Formula	System	Functional	Hydrogen–nitrogen distance for the bond that the reaction forms [Å]	Bond order (Mayer) of the H–N bond formed on going from reactants to products
the product complex of the gas-phase protolysis Ru(Me-amd)2(CO)2 + CH3OH → Ru(Me-amd)(CH3O)(CO)2 + HMe-amd	singlet; HMe-amd: N,N'-dimethylacetamidine, Me-amd: N,N'-dimethylacetamidinate	ωB97X-D3(BJ)	1.06	0.83
the reactant complex of the gas-phase protolysis Mo((CH3)3CN)2(N(CH3)2)2 + CH3CH(CH3)OH → Mo(CH3CH(CH3)O)((CH3)3CN)2(N(CH3)2) + HN(CH3)2	singlet	ωB97X-D3(BJ)	1.99	0.03